Computed values

According to r²SCAN, the Al adatom on Al-terminated D023 Al3Zr(001) (ideal cut, lowest-energy termination) (remark: not checked against measurements; this ideal face wouldn't be stable in equilibrium) has an effective formation energy with chemical potentials set by the stoichiometric bulk crystal at 300 °C of 0.14 eV.

According to r²SCAN, molybdenum–silicon divacancy in Mo5Si3 (space group No. 140) (remark: this method missed its lab check on diffusion in compounds) has an effective energy of formation of the defect at 300 °C, stoichiometric crystal of 2.65 eV.

At the r²SCAN level, the Hf adatom on the Al-terminated D0_22-Al3Hf(101) surface (ideal cut, lowest-energy termination) (remark: not checked against measurements; its lowest form is Hf on Al's site plus Al adatom; may include the magnetism of the slab's underside; uses lower magnetic states in which it wasn't relaxed) shows an effective formation energy with chemical potentials set by the stoichiometric bulk crystal at 300 °C of 1.46 eV.

According to r²SCAN, interstitial aluminum in Al3Lu (space group No. 221) (remark: not checked against measurements) has an effective energy of formation of the defect at 300 °C, stoichiometric crystal of 2.02 eV.